When LaPd6Sn4 (space group P-6m2) is calculated with r2SCAN meta-GGA, the free-carrier plasma energy without interband screening is 3.53 eV, the lowest unscreened intraband plasma energy over electric-field directions is 3.27 eV, the lowest plasmon excitation energy is 12.92 eV, the −ε1/ε2 at 633 nm is 0.04, the solar absorptance of an opaque sample is 42 % and the daylight transmittance of a 10 nm film is 29 %.
We ran r²SCAN+rVV10 shifted to the HSE06 gap on CsVH2Cl8 (space group C2/m, #12) and found that its refractive index along the a axis at 589 nm is 2.41, its RI (λ = 589 nm, ⊥ ab plane) is 2.54 and its refractive index at 589 nm for light polarized along b is 2.79.
We ran r2SCAN meta-GGA on CaCu6Al5 (space group Fddd, #70) and found that its formation energy from the elements is -0.34 eV atom⁻¹.
When Mg14NiAlO16 (space group Pmmm, #47) is calculated with r²SCAN+U, the closest Al–O contact distance is 1.81 Å, the closest Mg–O contact distance is 2.03 Å and the closest Ni–O contact distance is 2.08 Å.
When Er6Zn23 (space group Fm-3m) is calculated with r2SCAN meta-GGA, the plasma energy is 3.39 eV, the vF,rms is 4.97 ×10⁵ m/s and the ρλ is 22.9 ×10⁻¹⁶ Ω m².
We ran r²SCAN+rVV10 on C12H18N4Se2 (space group C2/c, #15) and found that its electron DOS mass mde is 2.3 mₑ, its effective DOS Nc (T = 300 K) is 8.7e+19 cm^-3, its CB1–CB2 separation is 0.00 eV, its hole effective mass mh* is 2.3 mₑ, its mdh* is 2.3 mₑ and its effective density of states at the valence band edge at 300 K is 8.7e+19 cm^-3.
When V5Cr4Ni (space group P4/mmm) is calculated with r²SCAN + spin-orbit coupling, the MCA constant is -0.28 MJ/m³, the MCA energy is -0.024 meV per magnetic atom and the spin-only saturation magnetization μ₀M_s is 0.06 T.
We ran r2SCAN meta-GGA on LaY3Al8 (space group P3m1) and found that its cell volume per atom is 20.8 A^3/atom.